Simulation summary

We ran rVV10 on trigonal Mo₃CrS₄Se₄ (P3m1) (-1.6% uniaxial strain along [11-20]) and found that its average strain perpendicular to the loading direction is 0.367 %.
When tetragonal BaSrOS (P4/mmm) is calculated with MACE-MPA-0+D3(BJ) (machine-learned potential), the lowest zone-centre optic mode frequency (negative when imaginary) is -162.4 cm^-1.
When MgCd4Zn3O8 (Pm) (+1.2% uniaxial strain along [001]) is calculated with revTPSS, the calculated minimum vertical band gap is 0.234 eV.
When tetragonal NaCuMgTe₂ (P4̄m2) is calculated with SCAN, the volume per atom is 27.4 Å3/atom.
When fluorite-type PtSn₂ is calculated with optB86b-vdW, the K_0 is 99 GPa.
When TeSe5 (C2) (C2 order with 33% unlike pairs) is calculated with PBE+D3(BJ), the enthalpy of formation is 0.00 eV per atom.
When monoclinic ordered Hf₀.₂₅Zr₀.₂₅Ti₀.₅Si (Pm) (+3% biaxial strain in the (010) plane) is calculated with SevenNet-l3i5 (machine-learned potential), the volume per atom is 16.8 Å3/atom.
When In6NSb5 (Pm) is calculated with DFT (PBEsol), the average of the 4 shortest interatomic distances from the N site is 2.307 Å.
We ran GFN1-xTB (tight binding) on orthorhombic ordered Sn₀.₅Ge₀.₅ (Imm2) (+2% uniaxial strain along [010]) and found that its E_strain is 1.907 meV per atom and its uniaxial normal stress (compression negative) is 1.166 GPa.
When a two-dimensional (2D) nanosheet of Al₅InTe₃Se₃ (+2% biaxial strain in its plane) is calculated with GLLB-SC, the calculated minimum vertical band gap is 2.881 eV.
When orthorhombic TiVSi₂ (Immm) (+1% uniaxial strain along [001]) is calculated with MACE-MPA-0 (machine-learned potential), the E_strain is 0.576 meV per atom and the uniaxial normal stress (compression negative) is 1.318 GPa.
When trigonal ordered Cd₀.₅Hg₀.₅S (P3m1) (-2.4% biaxial strain in the (10-10) plane) is calculated with HSE06@PBE, the calculated minimum vertical band gap is 1.126 eV.
We ran r2SCAN meta-GGA on rhombohedral Ge₁₃Si (R3m) (-1.5% biaxial strain in the (10-10) plane) and found that its volume per atom is 22.1 Å3/atom.
When Cs2LiInI6 (P4/mmm) (at 2 GPa) is calculated with DFT (PBEsol), the DOS near E_F (about ±0.2 eV) is 0.182 states/eV per atom.
When orthorhombic Ge₂BiSb₃Te₈ (C222) is calculated with MACE-MPA-0 (machine-learned potential), the enthalpy of formation is -0.06 eV per atom.
When tetragonal ordered Sc₀.₆In₀.₄N (I4/mmm) (-2% biaxial strain in the (001) plane) is calculated with PBE0, the calculated electronic band gap is 1.96 eV.
When tetragonal Sr₂HfPbO₆ (P4/m) is calculated with DFT (PBE), the effective mass of electrons is 0.34 mₑ.
We ran AM05 on tetragonal Sr₂H₂ClBr (P4mm) and found that its direction-averaged hole mass m_h (harmonic mean) is 0.819 mₑ.
When tetragonal Hf₂SiC (P4/mmm) is calculated with PET-OMAD-S (machine-learned potential), the volume per atom is 15.5 Å3/atom.
We ran MACE-MPA-0 (machine-learned potential) on tetragonal LaSi₂NbO₈ (I4̄m2) and found that its K_0 is 162 GPa.
When rhombohedral Fe₄Co₃ (R3̄m) is calculated with DFT (PBE), the lattice parameter along the a axis is 2.535 Å, the unit cell dimension c is 43.39 Å, the mass density is 8.258 g cm⁻³, the nearest-neighbor distance averaged over all atoms is 2.502 Å, the distance from cobalt to the closest atom in its first coordination shell is 2.465 Å and the distance from Co to its farthest first-shell neighbor is 2.542 Å.
When spinel Sc₂MnS₄ (+0.8% uniaxial strain along [001]) is calculated with DFT (PBE), the mass density is 3.037 g cm⁻³, the nearest-neighbor distance averaged over all atoms is 2.459 Å, the distance from scandium to the closest atom in its first coordination shell is 2.588 Å, the distance from Sc to its farthest first-shell neighbor is 2.595 Å and the average strain perpendicular to the loading direction is -0.288 %. In experiments on unstrained Sc2MnS4 (spinel, Fd-3m), the density is 3.03 g/cm³.
When zinc-blende carborundum (-3% biaxial strain in the (001) plane) is calculated with PBE+D3, the lowest zone-centre optic mode frequency (negative when imaginary) is 814.1 cm^-1.
We ran PET-OMAD-S (machine-learned potential) on B2 CuZn (at 5 GPa) (remark: without LO-TO splitting) and found that its highest-frequency Γ mode without LO–TO splitting is 223 cm^-1.